Ba2Ag2SeSF2 (P4mm)
functional: HSE06
ε_∞: 4.70
optical refractive index: 2.17
Δn: 0.241
normal-incidence reflectance below the band gap: 0.136
α_el: 23.0 Å³ per formula unit

V₂Ba₃S₇ (No. 173)
functional: r2SCAN+rVV10 and PBEsol+U
ε_∞: 6.43
ionic dielectric constant: 6.61
optical refractive index: 2.54
Δn: 0.284
normal-incidence reflectance below the band gap: 0.189
α_el: 48.8 Å³ per formula unit

antipovite (Cu₅O₁₀P₂)
functional: r2SCAN and HSE06
ε_∞: 3.49
ionic dielectric constant: 4.23
optical refractive index: 1.87
Δn: 0.188
normal-incidence reflectance below the band gap: 0.092
α_el: 21.0 Å³ per formula unit

Zr₂CaSrO₆ (No. 65)
functional: HSE06
ε_∞: 4.02
optical refractive index: 2.00
Δn: 0.022
normal-incidence reflectance below the band gap: 0.112
α_el: 16.3 Å³ per formula unit

BaGd2NiO5 (Immm)
functional: HSE06
ε_∞: 4.24
optical refractive index: 2.06
Δn: 0.041
normal-incidence reflectance below the band gap: 0.120
α_el: 15.7 Å³ per formula unit

Na3PS4 (I-43m)
functional: HSE06
ε_∞: 3.83
optical refractive index: 1.96
Δn: 0.000
normal-incidence reflectance below the band gap: 0.105
α_el: 19.7 Å³ per formula unit

CrMn₅O₈ (No. 12)
functional: HSE06
ε_∞: 4.74
optical refractive index: 2.18
Δn: 0.246
normal-incidence reflectance below the band gap: 0.137
α_el: 20.6 Å³ per formula unit

Ga₂BaTe₂S₂ (No. 66)
functional: HSE06
ε_∞: 5.75
optical refractive index: 2.40
Δn: 0.472
normal-incidence reflectance below the band gap: 0.169
α_el: 31.6 Å³ per formula unit

WSeS (P-3m1)
functional: HSE06
ε_∞: 10.9
optical refractive index: 3.30
Δn: 1.304
normal-incidence reflectance below the band gap: 0.286
α_el: 10.6 Å³ per formula unit

GdNiSb (F-43m)
functional: r2SCAN and HSE06
ε_∞: 15.6
ionic dielectric constant: 3.07
optical refractive index: 3.95
Δn: 0.000
normal-incidence reflectance below the band gap: 0.355
α_el: 12.8 Å³ per formula unit

BaAs₂F₈ (No. 12)
functional: r2SCAN and r2SCAN+rVV10
remark: has imaginary modes
ε_∞: 2.53
optical refractive index: 1.59
Δn: 0.084
normal-incidence reflectance below the band gap: 0.052
α_el: 12.9 Å³ per formula unit
highest polar LO phonon frequency: 682 cm^-1

SnRbIO₆ (No. 182)
functional: r²SCAN
ε_∞: 2.83
ionic dielectric constant: 3.64
optical refractive index: 1.68
Δn: 0.222
normal-incidence reflectance below the band gap: 0.065
α_el: 14.0 Å³ per formula unit

Al₄CdAs₄Se (No. 160)
functional: HSE06
ε_∞: 7.81
optical refractive index: 2.80
Δn: 0.038
normal-incidence reflectance below the band gap: 0.224
α_el: 39.5 Å³ per formula unit

Zn₂Ge₃O₈ (No. 12)
functional: HSE06
ε_∞: 3.56
optical refractive index: 1.89
Δn: 0.103
normal-incidence reflectance below the band gap: 0.094
α_el: 14.8 Å³ per formula unit

calcio-olivine (Ca₂SiO₄)
functional: HSE06
ε_∞: 2.71
optical refractive index: 1.65
Δn: 0.021
normal-incidence reflectance below the band gap: 0.060
α_el: 8.31 Å³ per formula unit
experiment: refractive index = 1.643 (γ, single crystal, at 589 nm, least principal value), size of the birefringence = 0.012 (γ)

ScYN₂ (No. 123)
functional: r²SCAN
remark: has imaginary modes
ε_∞: 10.5
optical refractive index: 3.23
Δn: 0.064
normal-incidence reflectance below the band gap: 0.278
α_el: 9.52 Å³ per formula unit
highest polar LO phonon frequency: 621 cm^-1